First-principles data

Sr4AsPBr2 (P2/m, No. 10) was studied in r²SCAN+rVV10, where its nearest neighbours (Sr–P) equals 3.00 Å, its nearest neighbours (Sr–As) equals 3.04 Å and its nearest neighbours (Sr–Br) equals 3.32 Å.
Within r²SCAN+U+rVV10, RbCo2RhCl8 (R-3, No. 148) is found to have a volume of 23.8 Å³ per atom.
Within r²SCAN, SrPbU2O8 (R-3m, No. 166) is found to have a distance to the next valence band of 0.66 eV.
Within r²SCAN+rVV10, FrAsCl6 (C2/c) is found to have an electron mass (at 5° from the normal to the bc plane) of 1.1 m_e, an electron mass (along b) of 2.4 m_e and an electron mass (at 5° from c) of 3.5 m_e.